Computed values

Q: What does r2SCAN+rVV10 give for O-doped wurtzite Al0.75Sc0.25N with O on 6.25% of anion sites and charge-compensating vacancies on 2.08% of cation sites (biaxially strained (-3%) (0001) film, single Al35Sc12N45O3 SQS, coherent polarization reversal through the layered hexagonal phase) (remark: not checked against measurements)?
A: The switching barrier is 508.6 meV per formula unit and the energy of the reversed state relative to the start, with the dopants left in place is 11.2 meV per formula unit.